First-principles data

| crystal | symmetry | functional | shortest Cu–neighbor distance in the first coordination shell [Å] | d_max from Cu to its first coordination shell [Å] |
|---|---|---|---|---|
| Rb3CuO2 | P21/c, monoclinic | GGA-PBEsol | 1.796 | 1.797 |